low-density amorphous structure of InGaZnO₄ at 5.53 grams per cubic centimetre, H atom (of a hydroxyl; nearest O at 0.974 and 2.29 Å; its O has Ga at 1.92 Å (which has 4 O), Zn at 1.96 Å (4 O), Zn at 2.39 Å (5 O)) at interstitial H (charge +1; as a hydroxyl; nearest metals Zn at 2.3 Å, Ga at 2.4 Å, Zn at 2.8 Å, Zn at 2.9 Å and Zn at 3.1 Å) by DFT-r2SCAN (remark: such values missed their lab check, which had only other elements; a learned potential made the glass) -> NQCC C_Q for ²H 0.273 MHz, electric field gradient asymmetry parameter 0.07